First-principles data

## Mn2TiO5 (Cmc21)
hybrid DFT (HSE06) results
E_form: -2.34 eV per atom

## ordered Li₂MgGe₀.₅Si₁.₅Te₂S₄ (P1)
DFT (r2SCAN) results
E_form: -0.94 eV per atom

## CuAuAl₂O₄ (P6̄m2)
DFT (r2SCAN) results
E_form: -2.18 eV per atom

## Tl₁₅Sr₁₆AuBr₃₂Cl₁₆ (P1)
r2SCAN+rVV10 results
E_form: -1.92 eV per atom